Relaxed structures from a DFT study of the reaction RhCl(CO)2* → Rh(CO)2* + Cl* on Rh(211) precovered with 7.5 CH3 per nm²

They can include metastable forms and reference structures, such as a clean host or a free molecule. Learned potentials proposed many of the starting structures, and made any amorphous part.

A slab (C8H24Rh72), relaxed in rev-vdW-DF2 with the first 36 atoms held:
104
Lattice="10.4379 0 0 -2.0876 10.227 0 0 0 25" pbc="T T F"
Rh 9.394 0.852 6
Rh 7.307 2.557 6
Rh 5.219 4.261 6
Rh 3.131 5.966 6
Rh 1.044 7.67 6
Rh -1.044 9.375 6
Rh 3.479 0 6.778
Rh 1.392 1.704 6.778
Rh -0.696 3.409 6.778
Rh 7.654 5.114 6.778
Rh 5.567 6.818 6.778
Rh 3.479 8.523 6.778
Rh 5.915 0.852 7.556
Rh 3.827 2.557 7.556
Rh 1.74 4.261 7.556
Rh -0.348 5.966 7.556
Rh 8.002 7.67 7.556
Rh 5.915 9.375 7.556
Rh 0 0 8.334
Rh 8.35 1.704 8.334
Rh 6.263 3.409 8.334
Rh 4.175 5.114 8.334
Rh 2.088 6.818 8.334
Rh 0 8.523 8.334
Rh 2.436 0.852 9.112
Rh 0.348 2.557 9.112
Rh 8.698 4.261 9.112
Rh 6.611 5.966 9.112
Rh 4.523 7.67 9.112
Rh 2.436 9.375 9.112
Rh 6.959 0 9.89
Rh 4.871 1.704 9.89
Rh 2.783 3.409 9.89
Rh 0.696 5.114 9.89
Rh -1.392 6.818 9.89
Rh 6.959 8.523 9.89
Rh 5.219 4.252 10.65
Rh 3.124 5.961 10.646
Rh -1.04 9.373 10.644
Rh 9.383 0.844 10.653
Rh 7.299 2.555 10.658
Rh 1.041 7.677 10.652
Rh 1.383 1.683 11.42
Rh 9.711 3.394 11.421
Rh 7.635 5.083 11.444
Rh 5.561 6.795 11.418
Rh 3.455 8.515 11.429
Rh 1.377 10.209 11.449
Rh 5.913 0.862 12.197
Rh 3.812 2.551 12.208
Rh 1.729 4.269 12.174
Rh -0.35 5.974 12.166
Rh 8.008 7.642 12.188
Rh 5.929 9.367 12.196
Rh 0.004 0.001 12.992
Rh 8.332 1.692 13.029
Rh 6.242 3.39 13.032
Rh 4.173 5.116 12.985
Rh 2.072 6.816 13.008
Rh -0.009 8.515 13.017
Rh 0.319 2.538 13.673
Rh 4.51 7.659 13.683
Rh 2.385 0.849 13.822
Rh 8.704 4.243 13.809
Rh 6.541 5.933 13.814
Rh 2.436 9.345 13.84
Rh 2.777 3.44 14.422
Rh 0.696 5.081 14.439
Rh 6.979 8.502 14.423
Rh 4.809 1.675 14.494
Rh 9.011 6.8 14.453
Rh 4.884 10.17 14.457
H 0.679 0.285 15.796
C 1.696 0.701 15.796
C 8.596 3.686 15.825
H 5.098 4.845 15.769
C 5.807 5.683 15.76
C 2.249 8.601 15.791
H 1.269 8.106 15.857
H 9.28 2.851 16.039
H 7.558 3.366 15.981
H 3.044 7.872 16.017
H 5.303 6.594 16.122
C 1.818 4.73 16.168
C 8.401 7.745 16.209
H 2.39 0.028 16.315
C 7.768 0.288 16.33
H 1.687 1.682 16.295
H 2.698 4.023 16.313
H 8.866 0.27 16.382
H 6.673 5.461 16.398
H 7.404 8.253 16.387
C 4.869 2.04 16.526
H 8.839 4.539 16.474
H 2.202 5.716 16.471
H -1.253 8.436 16.544
H 2.313 9.444 16.491
H 7.415 1.288 16.61
H 5.553 2.874 16.742
H 3.867 2.261 16.92
H 1.044 4.357 16.86
H 8.341 6.852 16.855
H 5.24 1.114 16.986
H 5.25 9.747 16.994
